Computed values

With HSE06+D3, we obtain for In2SbP in I-42d a calculated least direct gap of 0.99 eV, a density of 5.53 g/cm³ and an energy above competing phases of 22 meV/atom. Calculations on N-phase NaNbO3 with MPB, on r²SCAN with the gap of HSE06 yield a shortest wavelength at which a waveguide's dispersion is anomalous of 675 nm. With Boltzmann equation in r²SCAN+rVV10, we obtain for BiRhTe in Pca2_1 (temperature: 300) (remark: without scattering by electrons) a mean lattice thermal conductivity at 300 K by the Boltzmann equation in r2SCAN of 10.50 W/(m K), a lattice thermal conductivity in its worst direction at 300 K by the Boltzmann equation in r2SCAN of 10.12 W/(m K) and a ratio of the best direction's lattice thermal conductivity to the worst's at 300 K by the Boltzmann equation in r2SCAN of 1.07. Calculations on Ba3Fe2O5 in Immm (element: Fe) with PBEsol+U+V yield a mean U by linear response of 6.99 eV, a mean V to the ligands by linear response of 1.12 eV and a d share of the valence-band top by PBEsol+U+V of 19 %.